Relaxed structures from a DFT study of interstitial C at the threading edge (a-type) dislocation in AlN (P63mc)

They can include metastable forms and reference structures, such as a clean host or a free molecule. Learned potentials proposed many of the starting structures, and made any amorphous part.

The defect in the perfect supercell (Al336CN336, charge -1, net moment 1 μB), relaxed in r2SCAN:
673
Lattice="17.088 -18.8346 0 20.1949 18.8346 0 0 0 9.9566" pbc="T T T"
C 34.179 -1.659 0.01
Al 17.086 15.151 0.034
Al 32.514 -0.765 0.095
Al 35.839 -0.761 0.095
N 17.108 -17.005 1.876
N 15.539 -14.334 1.882
N 18.653 -14.331 1.884
N 21.754 -14.343 1.886
N 23.304 -11.656 1.887
N 10.872 -11.65 1.885
N 13.981 -11.649 1.885
N 17.091 -11.649 1.885
N 20.201 -11.649 1.886
N 9.319 -8.963 1.886
N 12.427 -8.962 1.886
N 15.535 -8.962 1.886
N 18.643 -8.963 1.887
N 21.751 -8.964 1.887
N 24.855 -8.968 1.886
N 7.767 -6.275 1.886
N 10.874 -6.275 1.887
N 13.981 -6.274 1.887
N 17.088 -6.275 1.887
N 20.196 -6.275 1.887
N 23.302 -6.277 1.887
N 26.406 -6.28 1.885
N 29.511 -6.286 1.883
N 6.216 -3.586 1.885
N 9.322 -3.586 1.887
N 12.428 -3.586 1.887
N 15.534 -3.587 1.888
N 18.641 -3.587 1.888
N 21.747 -3.587 1.887
N 24.852 -3.587 1.886
N 27.955 -3.588 1.884
N 31.058 -3.59 1.868
N 1.583 -0.889 1.876
N 4.672 -0.893 1.884
N 7.772 -0.896 1.886
N 10.875 -0.897 1.887
N 13.981 -0.898 1.888
N 17.087 -0.899 1.888
N 20.193 -0.898 1.887
N 23.297 -0.897 1.886
N 26.397 -0.895 1.884
N 29.486 -0.891 1.876
N 3.116 1.804 1.885
N 6.219 1.797 1.886
N 9.322 1.793 1.887
N 12.428 1.79 1.888
N 15.534 1.789 1.888
N 18.641 1.789 1.887
N 21.747 1.791 1.887
N 24.851 1.795 1.886
N 27.953 1.802 1.885
N 31.049 1.829 1.876
N 34.176 1.81 1.87
N 7.769 4.485 1.887
N 10.873 4.479 1.887
N 13.98 4.476 1.887
N 17.087 4.476 1.887
N 20.195 4.477 1.887
N 23.301 4.481 1.886
N 26.404 4.489 1.885
N 29.504 4.503 1.883
N 32.619 4.5 1.882
N 9.32 7.173 1.887
N 12.424 7.163 1.886
N 15.533 7.16 1.886
N 18.642 7.161 1.885
N 21.751 7.164 1.886
N 24.854 7.176 1.886
N 27.957 7.184 1.885
N 13.972 9.839 1.884
N 17.087 9.841 1.884
N 20.203 9.841 1.884
N 10.871 9.86 1.885
N 23.303 9.862 1.885
N 26.407 9.87 1.886
N 15.516 12.497 1.873
N 18.658 12.498 1.872
N 21.752 12.55 1.883
N 24.857 12.557 1.885
N 20.204 15.246 1.868
N 23.308 15.248 1.884
N 32.521 -0.827 1.988
N 35.831 -0.826 1.988
N 17.087 15.09 1.966
Al 34.176 -1.829 2.164
Al 13.981 -15.236 2.465
Al 17.097 -15.226 2.473
Al 20.198 -15.241 2.474
Al 21.751 -12.552 2.476
Al 12.427 -12.547 2.473
Al 15.535 -12.547 2.473
Al 18.646 -12.544 2.475
Al 10.873 -9.859 2.475
Al 13.981 -9.86 2.475
Al 17.089 -9.859 2.475
Al 20.198 -9.859 2.476
Al 23.303 -9.863 2.476
Al 26.409 -9.867 2.476
Al 9.319 -7.171 2.476
Al 12.427 -7.171 2.476
Al 15.535 -7.171 2.477
Al 18.643 -7.171 2.477
Al 21.75 -7.172 2.477
Al 24.857 -7.174 2.476
Al 27.962 -7.177 2.474
Al 4.659 -4.483 2.474
Al 7.766 -4.482 2.476
Al 10.873 -4.482 2.477
Al 13.981 -4.482 2.477
Al 17.088 -4.483 2.477
Al 20.196 -4.483 2.477
Al 23.303 -4.483 2.476
Al 26.409 -4.485 2.475
Al 29.516 -4.487 2.469
Al 3.117 -1.791 2.474
Al 6.216 -1.793 2.475
Al 9.321 -1.793 2.477
Al 12.427 -1.794 2.477
Al 15.534 -1.794 2.477
Al 18.641 -1.794 2.477
Al 21.748 -1.794 2.477
Al 24.852 -1.794 2.475
Al 27.952 -1.793 2.474
Al 31.031 -1.802 2.487
Al 1.555 0.902 2.468
Al 4.662 0.9 2.474
Al 7.767 0.897 2.476
Al 10.873 0.896 2.477
Al 13.98 0.895 2.477
Al 17.088 0.895 2.477
Al 20.195 0.895 2.477
Al 23.302 0.896 2.476
Al 26.407 0.898 2.474
Al 29.514 0.9 2.468
Al 32.609 0.947 2.494
Al 35.743 0.947 2.495
Al 6.215 3.59 2.476
Al 9.32 3.586 2.477
Al 12.426 3.584 2.477
Al 15.534 3.583 2.477
Al 18.642 3.584 2.476
Al 21.749 3.585 2.476
Al 24.855 3.587 2.475
Al 27.96 3.593 2.474
Al 31.06 3.608 2.473
Al 7.768 6.279 2.476
Al 10.872 6.273 2.477
Al 13.979 6.272 2.476
Al 17.088 6.272 2.475
Al 20.196 6.272 2.476
Al 23.304 6.274 2.476
Al 26.407 6.281 2.475
Al 29.511 6.29 2.475
Al 12.422 8.957 2.476
Al 15.532 8.958 2.474
Al 18.643 8.958 2.474
Al 21.753 8.959 2.475
Al 24.854 8.97 2.475
Al 27.959 8.975 2.475
Al 13.971 11.635 2.475
Al 17.088 11.644 2.469
Al 20.204 11.636 2.474
Al 23.301 11.659 2.473
Al 26.406 11.663 2.475
Al 15.5 14.292 2.46
Al 18.675 14.293 2.46
Al 21.747 14.349 2.468
Al 20.233 17.034 2.488
N 34.176 -1.803 4.297
N 15.478 14.305 4.333
N 18.697 14.305 4.333
N 13.981 -15.225 4.367
N 17.096 -15.226 4.372
N 20.199 -15.24 4.374
N 21.75 -12.552 4.375
N 12.426 -12.543 4.373
N 15.536 -12.542 4.373
N 18.646 -12.543 4.374
N 10.873 -9.857 4.375
N 13.981 -9.857 4.375
N 17.089 -9.857 4.375
N 20.197 -9.858 4.376
N 23.302 -9.864 4.376
N 26.406 -9.869 4.375
N 9.321 -7.17 4.376
N 12.428 -7.17 4.376
N 15.535 -7.169 4.376
N 18.642 -7.17 4.376
N 21.749 -7.172 4.376
N 24.854 -7.175 4.375
N 27.957 -7.181 4.374
N 4.665 -4.484 4.374
N 7.769 -4.482 4.376
N 10.874 -4.482 4.376
N 13.981 -4.482 4.377
N 17.088 -4.482 4.377
N 20.195 -4.482 4.377
N 23.3 -4.484 4.376
N 26.404 -4.486 4.374
N 29.504 -4.492 4.372
N 3.118 -1.791 4.375
N 6.218 -1.792 4.375
N 9.322 -1.793 4.376
N 12.428 -1.793 4.377
N 15.534 -1.794 4.377
N 18.641 -1.794 4.377
N 21.746 -1.794 4.376
N 24.85 -1.794 4.375
N 27.952 -1.793 4.375
N 31.032 -1.812 4.37
N 1.557 0.902 4.37
N 4.664 0.9 4.374
N 7.769 0.897 4.376
N 10.874 0.896 4.377
N 13.981 0.895 4.377
N 17.087 0.894 4.377
N 20.194 0.895 4.376
N 23.3 0.896 4.376
N 26.405 0.898 4.374
N 29.512 0.9 4.37
N 32.619 0.948 4.373
N 35.734 0.948 4.373
N 6.215 3.59 4.375
N 9.32 3.586 4.376
N 12.426 3.583 4.377
N 15.534 3.582 4.376
N 18.641 3.582 4.376
N 21.748 3.584 4.376
N 24.855 3.587 4.375
N 27.959 3.593 4.373
N 31.062 3.607 4.372
N 7.767 6.278 4.376
N 10.871 6.272 4.376
N 13.979 6.27 4.376
N 17.087 6.27 4.375
N 20.196 6.271 4.375
N 23.304 6.274 4.375
N 26.408 6.281 4.375
N 29.512 6.29 4.374
N 12.421 8.957 4.375
N 15.532 8.957 4.374
N 18.643 8.957 4.373
N 21.754 8.958 4.375
N 24.857 8.968 4.375
N 27.961 8.975 4.375
N 13.969 11.637 4.374
N 17.088 11.647 4.371
N 20.206 11.638 4.374
N 23.306 11.655 4.373
N 26.41 11.662 4.375
N 21.76 14.344 4.371
N 20.232 17.024 4.37
Al 32.615 -0.889 4.84
Al 35.737 -0.889 4.841
Al 17.088 15.195 4.774
Al 17.095 -17.026 4.964
Al 15.535 -14.341 4.96
Al 18.646 -14.34 4.963
Al 21.75 -14.347 4.964
Al 10.872 -11.653 4.964
Al 13.981 -11.653 4.963
Al 17.089 -11.652 4.964
Al 20.198 -11.653 4.965
Al 23.303 -11.657 4.965
Al 9.319 -8.964 4.965
Al 12.427 -8.964 4.965
Al 15.535 -8.964 4.965
Al 18.643 -8.964 4.965
Al 21.751 -8.965 4.965
Al 24.857 -8.968 4.965
Al 7.765 -6.276 4.965
Al 10.873 -6.275 4.965
Al 13.981 -6.275 4.966
Al 17.089 -6.276 4.966
Al 20.196 -6.276 4.966
Al 23.304 -6.276 4.965
Al 26.411 -6.278 4.964
Al 29.516 -6.282 4.962
Al 6.212 -3.586 4.965
Al 9.319 -3.586 4.965
Al 12.427 -3.586 4.966
Al 15.534 -3.587 4.966
Al 18.642 -3.587 4.966
Al 21.75 -3.587 4.966
Al 24.857 -3.587 4.965
Al 27.964 -3.588 4.962
Al 31.069 -3.598 4.965
Al 1.557 -0.896 4.969
Al 4.662 -0.895 4.964
Al 7.767 -0.896 4.965
Al 10.874 -0.897 4.966
Al 13.981 -0.898 4.966
Al 17.088 -0.898 4.966
Al 20.195 -0.898 4.966
Al 23.302 -0.897 4.965
Al 26.407 -0.896 4.964
Al 29.512 -0.897 4.969
Al 3.107 1.797 4.961
Al 6.214 1.795 4.965
Al 9.32 1.793 4.966
Al 12.427 1.792 4.966
Al 15.534 1.791 4.966
Al 18.642 1.791 4.966
Al 21.749 1.792 4.965
Al 24.856 1.794 4.964
Al 27.963 1.795 4.961
Al 31.062 1.808 4.964
Al 34.176 1.814 4.968
Al 7.767 4.485 4.965
Al 10.873 4.481 4.966
Al 13.98 4.48 4.966
Al 17.088 4.48 4.966
Al 20.195 4.481 4.965
Al 23.302 4.482 4.965
Al 26.408 4.486 4.964
Al 29.511 4.494 4.963
Al 32.622 4.494 4.96
Al 9.321 7.174 4.965
Al 12.426 7.168 4.965
Al 15.534 7.169 4.965
Al 18.641 7.169 4.964
Al 21.75 7.169 4.965
Al 24.854 7.176 4.965
Al 27.959 7.181 4.964
Al 10.874 9.863 4.964
Al 13.978 9.854 4.965
Al 17.088 9.86 4.961
Al 20.198 9.855 4.964
Al 23.301 9.865 4.964
Al 26.406 9.869 4.964
Al 15.528 12.544 4.965
Al 18.648 12.544 4.965
Al 21.747 12.554 4.961
Al 24.853 12.558 4.963
Al 20.195 15.238 4.965
Al 23.3 15.248 4.962
N 17.088 15.124 6.627
N 32.6 -0.868 6.75
N 35.751 -0.868 6.751
N 17.102 -17.022 6.857
N 15.536 -14.338 6.861
N 18.649 -14.337 6.861
N 21.753 -14.344 6.864
N 10.872 -11.651 6.863
N 13.981 -11.65 6.863
N 17.09 -11.651 6.864
N 20.199 -11.651 6.864
N 23.304 -11.656 6.865
N 9.319 -8.964 6.864
N 12.427 -8.963 6.864
N 15.535 -8.963 6.865
N 18.643 -8.963 6.865
N 21.751 -8.964 6.865
N 24.856 -8.968 6.865
N 7.767 -6.275 6.864
N 10.874 -6.275 6.865
N 13.981 -6.275 6.865
N 17.088 -6.275 6.865
N 20.196 -6.276 6.865
N 23.303 -6.277 6.865
N 26.408 -6.279 6.864
N 29.514 -6.281 6.862
N 6.213 -3.586 6.864
N 9.32 -3.586 6.865
N 12.427 -3.586 6.866
N 15.534 -3.587 6.866
N 18.642 -3.587 6.866
N 21.748 -3.587 6.865
N 24.856 -3.587 6.864
N 27.964 -3.588 6.862
N 31.079 -3.586 6.868
N 1.555 -0.89 6.867
N 4.663 -0.894 6.864
N 7.769 -0.896 6.865
N 10.875 -0.897 6.866
N 13.981 -0.898 6.866
N 17.088 -0.899 6.866
N 20.194 -0.898 6.866
N 23.3 -0.897 6.865
N 26.406 -0.895 6.864
N 29.514 -0.892 6.867
N 3.113 1.801 6.861
N 6.217 1.797 6.864
N 9.322 1.793 6.865
N 12.427 1.79 6.866
N 15.534 1.789 6.866
N 18.641 1.79 6.866
N 21.747 1.791 6.865
N 24.852 1.794 6.864
N 27.956 1.8 6.861
N 31.056 1.811 6.857
N 34.176 1.809 6.863
N 7.769 4.485 6.865
N 10.873 4.48 6.865
N 13.98 4.477 6.865
N 17.087 4.477 6.865
N 20.195 4.478 6.865
N 23.301 4.481 6.864
N 26.405 4.488 6.863
N 29.508 4.497 6.861
N 32.622 4.496 6.86
N 9.321 7.174 6.865
N 12.425 7.166 6.864
N 15.533 7.163 6.864
N 18.642 7.164 6.864
N 21.75 7.167 6.864
N 24.854 7.176 6.864
N 27.958 7.183 6.863
N 13.977 9.85 6.862
N 17.087 9.848 6.86
N 10.873 9.863 6.864
N 20.198 9.851 6.862
N 23.302 9.865 6.864
N 26.407 9.869 6.864
N 15.528 12.534 6.862
N 18.648 12.534 6.862
N 21.749 12.555 6.861
N 24.855 12.558 6.863
N 20.185 15.249 6.867
N 23.3 15.248 6.862
Al 34.175 -1.861 7.039
Al 17.091 -15.236 7.448
Al 3.101 -1.792 7.45
Al 31.102 -1.781 7.438
Al 1.554 0.902 7.45
Al 29.515 0.901 7.45
Al 32.619 0.89 7.421
Al 35.733 0.891 7.421
Al 31.066 3.598 7.448
Al 13.98 11.652 7.45
Al 17.088 11.651 7.446
Al 20.195 11.652 7.45
Al 15.573 14.357 7.439
Al 18.603 14.357 7.437
Al 20.162 17.054 7.438
Al 13.981 -15.242 7.455
Al 20.196 -15.242 7.451
Al 12.427 -12.55 7.452
Al 15.535 -12.55 7.452
Al 21.75 -12.552 7.454
Al 18.644 -12.548 7.452
Al 10.873 -9.86 7.454
Al 13.981 -9.861 7.454
Al 17.089 -9.86 7.454
Al 20.197 -9.86 7.454
Al 23.304 -9.863 7.454
Al 26.41 -9.866 7.454
Al 9.318 -7.171 7.454
Al 12.426 -7.171 7.455
Al 15.535 -7.171 7.455
Al 18.643 -7.171 7.455
Al 21.751 -7.172 7.455
Al 24.858 -7.173 7.454
Al 27.966 -7.174 7.453
Al 4.654 -4.482 7.452
Al 7.764 -4.482 7.454
Al 10.872 -4.482 7.455
Al 13.98 -4.483 7.455
Al 17.088 -4.483 7.455
Al 20.196 -4.483 7.455
Al 23.305 -4.483 7.454
Al 26.415 -4.483 7.453
Al 29.529 -4.481 7.452
Al 6.211 -1.792 7.453
Al 9.319 -1.793 7.455
Al 12.427 -1.794 7.455
Al 15.534 -1.794 7.455
Al 18.642 -1.794 7.455
Al 21.75 -1.794 7.455
Al 24.857 -1.793 7.453
Al 27.968 -1.793 7.45
Al 4.66 0.899 7.452
Al 7.766 0.897 7.454
Al 10.873 0.896 7.455
Al 13.98 0.895 7.455
Al 17.088 0.895 7.455
Al 20.195 0.895 7.455
Al 23.303 0.896 7.454
Al 26.41 0.897 7.452
Al 6.214 3.589 7.454
Al 9.32 3.586 7.455
Al 12.427 3.585 7.455
Al 15.534 3.584 7.455
Al 18.642 3.584 7.455
Al 21.749 3.585 7.454
Al 24.856 3.587 7.453
Al 27.961 3.591 7.451
Al 7.768 6.279 7.454
Al 10.873 6.275 7.455
Al 13.98 6.273 7.454
Al 17.088 6.273 7.454
Al 20.196 6.274 7.454
Al 23.303 6.276 7.454
Al 26.407 6.281 7.453
Al 29.513 6.286 7.452
Al 12.426 8.963 7.453
Al 15.534 8.962 7.452
Al 18.642 8.962 7.451
Al 21.75 8.963 7.453
Al 24.853 8.971 7.453
Al 27.959 8.974 7.454
Al 23.298 11.662 7.452
Al 26.405 11.663 7.453
Al 21.734 14.355 7.452
N 34.167 -2.336 8.749
N 17.103 -15.208 9.346
N 29.513 -4.483 9.35
N 3.119 -1.792 9.348
N 27.95 -1.794 9.348
N 31.064 -1.766 9.348
N 32.579 0.963 9.321
N 35.775 0.966 9.321
N 31.055 3.625 9.345
N 13.962 11.627 9.346
N 17.087 11.629 9.347
N 20.213 11.629 9.346
N 21.75 14.354 9.35
N 20.2 17.07 9.347
N 13.981 -15.232 9.352
N 20.202 -15.236 9.352
N 12.427 -12.542 9.351
N 15.535 -12.542 9.351
N 18.648 -12.538 9.351
N 21.751 -12.55 9.354
N 10.873 -9.857 9.353
N 13.981 -9.856 9.353
N 17.089 -9.856 9.353
N 20.198 -9.857 9.354
N 23.302 -9.863 9.354
N 26.406 -9.868 9.354
N 9.32 -7.17 9.354
N 12.427 -7.169 9.354
N 15.535 -7.169 9.354
N 18.642 -7.17 9.354
N 21.749 -7.171 9.354
N 24.854 -7.175 9.354
N 27.959 -7.178 9.353
N 4.662 -4.483 9.352
N 7.768 -4.482 9.354
N 10.874 -4.482 9.354
N 13.981 -4.481 9.355
N 17.088 -4.482 9.355
N 20.195 -4.482 9.355
N 23.301 -4.483 9.354
N 26.406 -4.485 9.352
N 6.219 -1.792 9.353
N 9.322 -1.793 9.354
N 12.428 -1.793 9.355
N 15.534 -1.794 9.355
N 18.641 -1.794 9.355
N 21.746 -1.794 9.354
N 24.85 -1.794 9.353
N 1.568 0.912 9.351
N 4.667 0.901 9.352
N 7.77 0.897 9.354
N 10.874 0.896 9.355
N 13.981 0.895 9.355
N 17.087 0.894 9.355
N 20.194 0.895 9.355
N 23.299 0.896 9.354
N 26.403 0.899 9.352
N 29.501 0.91 9.351
N 6.217 3.59 9.353
N 9.32 3.585 9.354
N 12.426 3.583 9.355
N 15.533 3.582 9.354
N 18.641 3.582 9.354
N 21.748 3.584 9.354
N 24.854 3.587 9.353
N 27.956 3.596 9.352
N 7.767 6.279 9.354
N 10.87 6.271 9.354
N 13.978 6.269 9.354
N 17.087 6.268 9.353
N 20.197 6.269 9.353
N 23.304 6.273 9.353
N 26.407 6.283 9.353
N 29.51 6.295 9.351
N 12.418 8.954 9.352
N 15.53 8.952 9.352
N 18.645 8.953 9.352
N 21.756 8.955 9.351
N 24.856 8.97 9.353
N 27.96 8.977 9.353
N 23.304 11.659 9.352
N 26.409 11.663 9.353
N 15.507 14.283 9.358
N 18.666 14.286 9.356
Al 17.114 -16.996 9.931
Al 15.535 -14.341 9.938
Al 18.652 -14.331 9.941
Al 21.752 -14.345 9.943
Al 10.872 -11.652 9.941
Al 13.981 -11.652 9.941
Al 17.089 -11.652 9.941
Al 23.304 -11.656 9.943
Al 20.2 -11.65 9.943
Al 9.319 -8.964 9.943
Al 12.427 -8.964 9.943
Al 15.535 -8.964 9.943
Al 18.643 -8.964 9.943
Al 21.751 -8.964 9.944
Al 24.857 -8.967 9.943
Al 7.765 -6.275 9.943
Al 10.873 -6.275 9.944
Al 13.981 -6.275 9.944
Al 17.089 -6.275 9.944
Al 20.197 -6.276 9.944
Al 23.305 -6.276 9.943
Al 26.411 -6.277 9.942
Al 29.52 -6.278 9.938
Al 6.211 -3.586 9.942
Al 9.319 -3.586 9.944
Al 12.427 -3.587 9.944
Al 15.534 -3.587 9.944
Al 18.642 -3.587 9.944
Al 21.75 -3.587 9.944
Al 24.858 -3.587 9.942
Al 27.967 -3.587 9.94
Al 31.089 -3.581 9.925
Al 1.567 -0.891 9.933
Al 4.663 -0.895 9.941
Al 7.767 -0.896 9.943
Al 10.874 -0.897 9.944
Al 13.981 -0.898 9.945
Al 17.088 -0.898 9.945
Al 20.195 -0.898 9.944
Al 23.301 -0.897 9.943
Al 26.406 -0.896 9.941
Al 29.502 -0.893 9.933
Al 3.115 1.802 9.942
Al 6.216 1.796 9.943
Al 9.32 1.793 9.944
Al 12.427 1.791 9.944
Al 15.534 1.791 9.944
Al 18.641 1.791 9.944
Al 21.748 1.792 9.944
Al 24.854 1.794 9.943
Al 27.955 1.8 9.942
Al 31.044 1.837 9.931
Al 34.176 1.783 9.921
Al 7.768 4.485 9.943
Al 10.873 4.481 9.944
Al 13.98 4.479 9.944
Al 17.088 4.479 9.944
Al 20.195 4.48 9.944
Al 23.302 4.482 9.943
Al 26.405 4.488 9.942
Al 29.506 4.503 9.94
Al 32.622 4.493 9.938
Al 9.321 7.175 9.943
Al 12.425 7.167 9.943
Al 15.533 7.166 9.943
Al 18.642 7.166 9.943
Al 21.751 7.168 9.943
Al 24.853 7.177 9.942
Al 27.957 7.184 9.942
Al 13.974 9.848 9.941
Al 17.088 9.849 9.941
Al 20.201 9.85 9.941
Al 10.875 9.865 9.942
Al 23.3 9.866 9.941
Al 26.406 9.87 9.942
Al 15.521 12.515 9.934
Al 18.654 12.517 9.933
Al 21.743 12.559 9.937
Al 24.852 12.559 9.941
Al 23.296 15.249 9.939
Al 20.173 15.255 9.925
